Compound & System & Method & Remark & Reaction energy for filling the oxygen vacancy with ½N$_{2}$ (charge state 0 → -1, Fermi level at the CBM, negative if favorable) [eV] \\
\hline
nitrogen substituting for oxygen in amorphous indium gallium zinc oxide (In:Ga:Zn = 3:1:1) & on O site, pre-defect bond distances to Zn/In/In = 1.91/2.02/2.03 Å & DD-PBE0 & a learned potential made the glass; not checked against measurements, and a related check on crystals missed; one site in one model & 1.09 \\